Simulation summary

| formula | symmetry | method | reflectance at 450 nm [%] | reflectance at 550 nm [%] | reflectance at 633 nm [%] | reflectance at 650 nm [%] |
|---|---|---|---|---|---|---|
| monoclinic Ag4 Ba3 Ge2 | #12 | r²SCAN | 32 | 55 | 60 | 60 |
| CaMgRh | P-62m | r²SCAN | 58 | 55 | 60 | 62 |
| tetragonal Ag4 Mg1 Zn2 | #139 | r²SCAN | 82 | 82 | 82 | 81 |
| tetragonal In1 Mg1 Sn2 | #123 | r²SCAN | 85 | 82 | 83 | 83 |
| orthorhombic Cu10 La1 Sc1 | #47 | r²SCAN | 48 | 52 | 57 | 59 |
| rhombohedral Bi1 Pt1 Si1 | #166 | r2SCAN+rVV10 | 59 | 57 | 59 | 59 |
| hexagonal Al3 Nb2 Zn1 | #194 | r²SCAN | 52 | 52 | 55 | 55 |
| Mg2Hf3Zr2 | Cmmm | r²SCAN | 57 | 61 | 64 | 64 |
| cubic As1 Mg23 Y6 | #225 | r²SCAN | 71 | 66 | 66 | 65 |
| tetragonal Au2 Sn1 Ti1 | #123 | r²SCAN | 52 | 54 | 52 | 52 |
| tetragonal Au2 In1 Zn2 | #127 | r²SCAN | 81 | 80 | 81 | 82 |
| monoclinic Ba2 Ga1 Sn2 | #12 | r²SCAN | 52 | 50 | 49 | 48 |
| orthorhombic Al3 Au2 Ni1 Sc2 Zr1 | #38 | r²SCAN | 52 | 50 | 54 | 54 |
| tetragonal Pd15 Sn4 Ta1 | #123 | r²SCAN | 59 | 64 | 67 | 67 |
| YScPtAg | P4mm | r²SCAN | 27 | 47 | 56 | 56 |
| tetragonal B2 Ba1 Ir1 Rh1 | #119 | r²SCAN | 35 | 36 | 35 | 35 |